First-principles data

Calculations on BiSrO3(11-20) [R-3, #148] (9.1 Å thick) with r2SCAN+D3(BJ)-ATM yield an E_surf of 0.7 J/m2.
Calculations on the (100) face of BVO (BiVO4) [C2, #5] (6.3 Å thick) with AM05 (remark: doubtful: it includes the strain energy of another functional's geometry) yield an E_surf of 0.4 J/m2.
Calculations on a neutral Y interstitial in YPdGa2Al4 [P4/mmm] (32-atom cell, from the pure elements) with TPSS (remark: doubtful: it includes the strain energy of another functional's geometry) yield a defect formation energy of 2.3 eV.
Calculations on β-polonium(10-10) (5.5 Å thick) with TASK yield a vacuum work function of 3.7 eV.
With DFT-HSE06, we obtain for InGeI3(110) [Cmcm, #63] (4.1 Å thick) (remark: doubtful: the cell's symmetry or starting geometry may have kept it from a lower structure) a mean NN distance of 2.960 Å and a minimum atomic pair distance r_min of 2.856 Å.
Calculations on MgAu2Pd3 [Cmmm, #65] with PET-OMat-S (machine-learned potential) yield a B_0 of 128 GPa.
With HSE12s, we obtain for Ga8BiTi15N8 [P3m1, #156] a density of states within about 0.4 eV of the Fermi energy of 0.362 states/eV per atom.
With DFT-HSE06, we obtain for the (11-20) surface of RbGaSbH [P3m1] (8.7 Å film) an E_surf of 0.4 J/m2.
Calculations on Al2W3NbN6 [R3, #146] with DFT-HSE06 yield a density of states within about 0.4 eV of the Fermi energy of 0.265 states/eV per atom, an isotropic shear modulus μ (Hill approximation) of 60.12 GPa, a VRH-averaged elastic modulus E of 168.0 GPa, an elastic stiffness coefficient c11 of 405.0 GPa, an elastic stiffness coefficient c12 of 203.6 GPa and an elastic stiffness coefficient c13 of 166.7 GPa.
With DFT-r2SCAN, we obtain for Sn4Pd7NiHf4 [P-43m, #215] a heat of formation of -0.7 eV/atom.
Calculations on TlCO2H(001) [Pnna, #52] (8.7 Å thick) with DFT-HSE06 yield a theoretical lowest direct band-gap energy E_dir of 4.221 eV.
Calculations on Mn5Nb4Zr(110) [P4/mmm, #123] (6.5 Å thick) with DFT-HSE06 (remark: doubtful) yield a vacuum work function of 4.2 eV.
Calculations on a neutral W interstitial in HfWC [P31m] (27-atom cell, from the pure elements) with DFT-HSE06 (remark: doubtful: it includes the strain energy of another functional's geometry) yield a defect formation energy of 7.3 eV.
Calculations on V_Ge^× in SiGe [P4122, #91] (64-atom host supercell) with DFT-r2SCAN yield an average displacement of first-nearest-neighbor atoms away from the defect site of -0.275 Å and a maximum host-atom displacement of 0.409 Å.
Calculations on AuPd2V [R3m, #160] with MACE-MPA-0 (machine-learned potential) yield an elastic stiffness coefficient c44 of 27.83 GPa, a Voigt-Reuss-Hill Poisson ratio ν_VRH of 0.387, a polycrystalline longitudinal elastic wave velocity v_l of 3.991 km s⁻¹, a v_t (polycrystal) of 1.715 km s⁻¹ and a Debye temperature from elastic constants of 230.2 K.
With DFT-r2SCAN, we obtain for Ni3HfGe2 [P63/mmc, #194] a density of states within about 0.4 eV of the Fermi energy of 0.550 states/eV per atom.